First-principles data

Task: estimate the HSE06 ΔSCF on r²SCAN+rVV10 geometries result for a Si atom (in C2H5OSi; bonded to O, and to 3 O of the surface) of the adsorbed product of the step O-H* + (O)2Si(OEt)2* → (O)3Si(OEt)* + EtOH (earlier: Si(OEt)4 binds at O-H and loses OEt as EtOH, then the grafted group loses OEt as EtOH to another O-H) on a-SiO<sub>2</sub> (4.1 OH/nm²) (coverage 0.69 per nm²) (remark: its lab check passed, but had no case like this; one small patch, and a learned potential made the glass; the surface is metastable, as it has a lower form; the product may have lower forms).
Answer: core-level Si 2p3/2 binding energy (from the vacuum level of the adsorbate-free surface, calibrated to one measured line) 108.84 eV and core-level Si 2p3/2 binding-energy shift (relative to the substrate's own line) -0.07 eV

Q: What does r²SCAN ΔSCF on r²SCAN+rVV10 geometries give for a surface Si atom (bonded to 2 Si and 4 Ti, and to S of the adsorbate; level with the adsorbate-free surface's top heavy atom) beside intact adsorbed SO2 on bare (001) surface of C54-TiSi<sub>2</sub> (coverage 0.64 per nm²) (remark: its lab check passed, but had no case like this; the thin slab distorts; the surface is metastable, as it has a lower form; at best metastable, as a reacted form is lower)?
A: The core-level Si 2p3/2 binding energy (from the Fermi level, calibrated to one measured line) is 99.39 eV, the core-level Si 2p3/2 binding-energy shift (relative to the substrate's own line) is 0.42 eV, the initial-state part of the Si 2p3/2 shift (relative to the substrate's own line) is 0.42 eV and the final-state (screening) part of the Si 2p3/2 shift (relative to the substrate's own line) is 0.00 eV.

Task: estimate the PBEsol ΔSCF on r²SCAN+rVV10 geometries result for a surface Si atom (bonded to Si and 2 Ge, and to C of the adsorbate; 0.5 Å below the adsorbate-free surface's top heavy atom) beside reacted Pt(MeCp)Me3 (split into C8H13Pt (on Ge and Si) and CH3 (on Si)) on bare Si0.5Ge0.5(100), with buckled dimers (p(2×2)) (coverage 0.82 per nm²) (remark: its lab check passed, but had no case like this; one random arrangement of the alloy; other products may be lower).
Answer: core-level Si 2p3/2 binding energy (from the vacuum level of the adsorbate-free surface, calibrated to one measured line) 104.30 eV and core-level Si 2p3/2 binding-energy shift (relative to the substrate's own line) 0.01 eV

Q: What does PBEsol ΔSCF on r²SCAN+rVV10 geometries give for a surface Si atom (bonded to 3 N, and to N of the adsorbate; 0.4 Å above the adsorbate-free surface's top heavy atom) beside reacted aniline (split into C6H6N (on Si) and H (on N)) on bare β-Si3N4(10-10) (coverage 0.76 per nm²) (remark: its lab check passed, but had no case like this; other products may be lower)?
A: The core-level Si 2p3/2 binding energy (from the vacuum level of the adsorbate-free surface, calibrated to one measured line) is 107.59 eV and the core-level Si 2p3/2 binding-energy shift (relative to the substrate's own line) is 0.31 eV.

Q: What does r²SCAN ΔSCF on r²SCAN+rVV10 geometries give for a surface Si atom (bonded to 2 Co, and to O and Cl of the adsorbate; 0.7 Å above the adsorbate-free surface's top heavy atom) beside reacted MoOCl4 (split into Cl2MoO (on Co and Si), Cl (on Si) and Cl (on Co and Si)) on bare CoSi2(111), ending in a Si-Co-Si trilayer (coverage 0.91 per nm²) (remark: its lab check passed, but had no case like this; other products may be lower)?
A: The core-level Si 2p3/2 binding energy (from the Fermi level, calibrated to one measured line) is 100.16 eV, the core-level Si 2p3/2 binding-energy shift (relative to the substrate's own line) is 0.77 eV, the initial-state part of the Si 2p3/2 shift (relative to the substrate's own line) is 0.52 eV and the final-state (screening) part of the Si 2p3/2 shift (relative to the substrate's own line) is 0.25 eV.

Q: What does PBEsol ΔSCF on r²SCAN+rVV10 geometries give for a surface Si atom (bonded to 4 Ni and Si, and to C of the adsorbate; 0.1 Å above the adsorbate-free surface's top heavy atom) beside intact adsorbed Cr(CO)6 on clean (010)-oriented NiSi surface (Pnma convention, b shorter than a and c) (coverage 0.89 per nm²) (remark: its lab check passed, but had no case like this; the thin slab distorts; the surface is metastable, as it has a lower form; at best metastable, as a reacted form is lower)?
A: The core-level Si 2p3/2 binding energy (from the Fermi level, calibrated to one measured line) is 99.29 eV and the core-level Si 2p3/2 binding-energy shift (relative to the substrate's own line) is -0.47 eV.

Q: What does HSE06 ΔSCF on r²SCAN+rVV10 geometries give for a Si atom (bonded to 3 H and N; Si-N 1.75 Å; one of 2 alike) of intact adsorbed trisilylamine on fluorinated monoclinic HfO<sub>2</sub>(-111) surface (18.3 F/nm²) (coverage 0.76 per nm²) (remark: its lab check passed, but had no case like this; the surface is metastable, as it has a lower form; a bond of the surface opens)?
A: The core-level Si 2p3/2 binding energy (from the vacuum level of the adsorbate-free surface, calibrated to one measured line) is 106.74 eV.

Task: estimate the HSE06 ΔSCF on r²SCAN+rVV10 geometries result for a surface Si atom (bonded to Cl and 2 Si, and to F of the adsorbate; 1.9 Å below the adsorbate-free surface's top heavy atom; one of 2 alike) beside reacted SF4 (split into F2S (with no bond to the surface) and 2 × F (on Si)) on Si(100)-(2×1), with one Cl on each dimer atom (coverage 0.85 per nm²) (remark: its lab check passed, but had no case like this; other products may be lower).
Answer: core-level Si 2p3/2 binding energy (from the vacuum level of the adsorbate-free surface, calibrated to one measured line) 107.09 eV and core-level Si 2p3/2 binding-energy shift (relative to the substrate's own line) 2.02 eV

Task: estimate the r²SCAN ΔSCF on r²SCAN+rVV10 geometries result for a Si atom (bonded to 3 C and Cl) of intact adsorbed SiMe3Cl on bare amorphous Al<sub>2</sub>O<sub>3</sub> substrate (coverage 0.90 per nm²) (remark: its lab check passed, but had no case like this; one small patch, and a learned potential made the glass; at best metastable, as a reacted form is lower).
Answer: core-level Si 2p3/2 binding energy (from the vacuum level of the adsorbate-free surface, calibrated to one measured line) 107.48 eV

Task: estimate the RPBE ΔSCF on r²SCAN+rVV10 geometries result for a Si atom (in Cl3Si; bonded to 3 Cl, and to Ti of the surface) of the adsorbed product of the step SiCl3* → SiCl2* + Cl* (earlier: Si2Cl6 dissociates at its bond to SiCl3; SiCl3 = trichlorosilyl) on clean TiN(100) (coverage 0.86 per nm²) (remark: its lab check passed, but had no case like this; the program warned about the relaxation's electronic state; the product may have lower forms).
Answer: core-level Si 2p3/2 binding energy (from the Fermi level, calibrated to one measured line) 101.77 eV